Computed values

When tetragonal HfTi₂Au [P4/mmm, no. 123] is calculated with MS-B86bl, the atomic volume is 18.2 Å^3/atom.